DFT results

amorphous InGaZnO4 (cooled at 270 K/ps), O atom (bonded to 2 Ga and 1 Zn; 3.60 Å from the defect) at interstitial H (charge -1; as a hydroxyl; nearest metals Ga at 2.5 Å, Ga at 2.6 Å, Zn at 2.6 Å, Ga at 2.8 Å and Zn at 2.9 Å); r²SCAN (remark: not checked against measurements; a learned potential made the glass; it may ionize in a larger cell; metals trap two of the electrons, and in HSE06 such forms are almost never as stable as charge +1; without the cell's charged background, about 0.2 eV higher per unit of positive charge; with the core hole its sign may differ); initial-state oxygen 1s core-electron binding energy minus its mean value in the film without defects: 0.58 eV; initial-state oxygen 1s core-electron binding energy minus that of the same atom without the defect: -0.01 eV